At the r²SCAN+rVV10 level, Mn1 Ta3 (Cmmm, #65) (lattice parameters set to W3Mn values) shows a density of states within about 0.2 eV of the Fermi level of 0.762 states/eV per atom and a mean Fermi velocity of 4.796 10⁵ m/s.